DFT results

Task: estimate the r²SCAN result for TiNbMoB6 [#160].
Answer: formation energy -0.76 eV per atom

Q: What does r²SCAN give for ScGa6AlO12 [R3]?
A: The formation energy is -2.41 eV per atom.

Task: estimate the r²SCAN result for K2CeO3 [#12].
Answer: formation energy -2.64 eV per atom

Task: estimate the r2SCAN+rVV10 result for Li2CuI3 [Imm2].
Answer: formation energy -0.95 eV per atom